Calculated properties

formula; system; method; smallest bond length between F of the adsorbate and Ir of the surface [Å]
atomic F coadsorbed with 5.8 preadsorbed O atoms per nm² on Ir(111); surface cell area 1.03 nm²; rev-vdW-DF2; 1.95